Calculated properties

Br in place of one Co atom 4.1 Å below the Al/Co-terminated CoAl(110) surface / rev-vdW-DF2 (remark: this method missed its lab check on pure metals) / ΔE_sub for μ(Br) = E(HBr gas) − ½ E(H2 gas) and μ(Co) = E(FM solid Co): 5.45 eV
bare Ir(111), surface Ir atom (bonded to 9 Ir, and to Ti of the adsorbate; level with the adsorbate-free surface's top heavy atom; one of 2 alike) beside reacted TiI4 (split into I2Ti (on Ir) and 2 × I (on Ir)), coverage 0.98 per nm² / PBEsol ΔSCF on r²SCAN+rVV10 geometries (remark: its lab check passed, but had no case like this; other products may be lower) / Ir 4f7/2 core-level binding energy (CLBE, Fermi-level reference, aligned to one measured peak): 60.48 eV / binding energy offset of the iridium 4f7/2 photoemission peak from the substrate's own peak: -0.33 eV